Computed values

compound  symmetry  case  method  work function [eV]
TlBi  P21/m  (010) surface  RPBE  3.59
(31$\bar{2}$)-oriented Ti$_{5}$N$_{4}$ surface  #12  -  r2SCAN  2.93
(310)-oriented Sc$_{4}$HfN$_{5}$ surface  #87  -  r2SCAN  2.29
(131)-oriented Zr$_{5}$Se$_{2}$S$_{4}$ surface  #12  -  r2SCAN  3.33
Nb3Pt  Fm-3m  (311) surface  r2SCAN  3.78
(0001)-oriented Nb$_{2}$Mo$_{3}$Ga$_{3}$ surface  #193  -  r2SCAN  3.78
(10$\bar{1}$0)-oriented CuSb surface  #194  -  r2SCAN  4.47
YTh3N  Pm-3m  (111) surface  r2SCAN  3.54
ScNbC2  R-3m  (10-14) surface  r²SCAN+rVV10  4.28
(11$\bar{1}$)-oriented Hf$_{4}$ON surface  #14  -  r²SCAN+rVV10  3.59
(211)-oriented Ti$_{6}$AuSn surface  #200  -  r2SCAN  3.73
(0001)-oriented Hf$_{2}$Ti$_{3}$Ge$_{3}$ surface  #193  -  r2SCAN  3.44